First-principles data

We ran DFT (r2SCAN) on AgBi5Nb4O18 (010) (space group Pmc2_1) and found that its surface formation energy is 0.93 J m⁻².
We ran hybrid DFT (HSE06) on GaThTe3 (space group R-3) and found that its calculated energy band gap is 1.49 eV.
When ZnSO4 (space group Pna21) is calculated with hybrid DFT (HSE06), the calculated minimum direct energy gap is 6.28 eV, the mass density is 3.68 g/cm^3 and the energy above the convex hull of competing phases is 21 meV atom⁻¹. When ZnSO4 (Pnma) is measured, the density is 3.8 g/cm³.
When the (101) surface of BaFeO3 (space group I4/mmm) is calculated with DFT (r2SCAN), the work function Φ is 5.04 eV.
When Mg15BeSi16As32 (space group P-4) is calculated with r2SCANh, the magnetic moment per atom is 0.00 μB per atom.
When Y3RuO7 (110) (space group C222_1) is calculated with DFT (r2SCAN) (remark: may be polar), the surface formation energy is 1.28 J m⁻².
We ran HSE06, of the electrons alone, at long wavelengths on La2SiO5 (space group P2_1/c) and found that its refractive index anisotropy (Δn) is 0.036 and its refractive index is 1.851. In the lab, La2SiO5 (P21/c) shows a refractive index of 1.875 (at 589 nm, greatest principal value).
When Tl2(CN2)3 (space group R-3c) is calculated with the study of doping limits (r2SCAN, against HSE06's band edges), the lowest Fermi level attainable by p-type doping, referenced to the VBM is 2.10 eV.